Simulation summary

Ag$_{2}$Cu$_{2}$Cd$_{2}$SnGeSe$_{8}$ (C2, No. 5) / vdW-DF-cx (remark: doubtful: it includes the strain energy of another functional's geometry) / mixing energy relative to AgCuCdGeSe$_{4}$ and AgCuCdSnSe$_{4}$ in the I$\bar{4}$ structure: 2.069 meV/atom